First-principles data

V13O16 (I-43m, #217) by r2SCAN meta-GGA => net magnetization 0.0 μ_B/atom
Y5C18P4 (P321) by r2SCAN+rVV10 => net magnetization 0.0 μ_B/atom
Fe2Ni (Cmcm, #63) by r2SCAN meta-GGA => net magnetization 2.2 μ_B/atom
TaS3 (Pnma, #62) by vdW-DF3-opt2 => net magnetization 0.0 μ_B/atom